r2SCAN run on monoclinic HfTa₅W₆ in C2/m, neutral W-site vacancy (VW) (14-fold site), 24-atom simulation cell finished: N(E) within ~0.4 eV of EF = 0.947 states/eV per atom
GFN1-xTB (tight binding) run on trigonal Nb₂WMoSe₈ in P3m1, neutral Nb-site vacancy (VNb) (site 2 of 2), 36-atom simulation cell (remark: doubtful: it relaxed to a cell whose proportions differ from the given one's by over 8%) finished: N(E) within ~0.4 eV of EF = 0.607 states/eV per atom
PBEsol run on trigonal Nb₄Al₂CN in P3̄m1 finished: N(E) within ~0.4 eV of EF = 0.399 states/eV per atom
r2SCAN run on monoclinic MoInO₄ in P2₁/c finished: N(E) within ~0.4 eV of EF = 0.248 states/eV per atom, spin polarisation in the vicinity of the Fermi level = 79.79 %, maximum site-projected spin moment = 0.863 μ_B
HSE06 run on rhombohedral Nb₃Mo₃PtAl in R3, substitutional Zn on the Al site (ZnAl), 1/4 substitution finished: N(E) within ~0.4 eV of EF = 0.757 states/eV per atom
vdW-DF3-opt2 run on monoclinic TiMn₁₂ in C2/m finished: N(E) within ~0.4 eV of EF = 1.322 states/eV per atom
r2SCAN run on monoclinic SrPd₄Al₈ in C2/m, substitutional Au on the Pd site (AuPd), 1/8 substitution finished: N(E) within ~0.4 eV of EF = 0.251 states/eV per atom
vdW-DF-cx run on tetragonal SnGe in P4̄m2 finished: N(E) within ~0.4 eV of EF = 0.137 states/eV per atom
SOGGA run on tetragonal SrPdAgGe₂ in I4̄m2, substitutional Co on the Pd site (CoPd), 1/5 substitution finished: N(E) within ~0.4 eV of EF = 0.516 states/eV per atom, spin polarisation in the vicinity of the Fermi level = -10.22 %, total spin magnetic moment of the cell = 1.153 μ_B, maximum site-projected spin moment = 1.178 μ_B
vdW-DF3-opt1 run on monoclinic SrCa₂YPd in P2/m finished: N(E) within ~0.4 eV of EF = 0.906 states/eV per atom
HSE06 run on cubic ZrCo₄Pd in F4̄3m finished: N(E) within ~0.4 eV of EF = 0.454 states/eV per atom, spin polarisation in the vicinity of the Fermi level = -14.27 %, maximum site-projected spin moment = 1.995 μ_B
r2SCAN+SOC run on tetragonal Y₂PtN₂ in I4/mmm, neutral Pt on the Y site (PtY), 25-atom simulation cell finished: N(E) within ~0.4 eV of EF = 0.305 states/eV per atom
PBEsol run on EuZn11 in I41/amd, Li substituting for Zn (site 1 of 3), 1 in 22 finished: N(E) within ~0.4 eV of EF = 0.731 states/eV per atom, spin polarisation in the vicinity of the Fermi level = 71.45 %, total spin magnetic moment of the cell = 13.84 μ_B, maximum site-projected spin moment = 6.773 μ_B
r2SCAN run on trigonal Ba₃La₆Co₂Cu in P3̄1m finished: N(E) within ~0.4 eV of EF = 1.196 states/eV per atom, frequency of the highest optical mode at Γ in the computed cell = 142.2 1/cm
LDA run on hexagonal Sc₄InC₂S in P6̄m2 finished: N(E) within ~0.4 eV of EF = 0.377 states/eV per atom
LDA run on hexagonal NbAuAl in P6̄m2 finished: N(E) within ~0.4 eV of EF = 0.651 states/eV per atom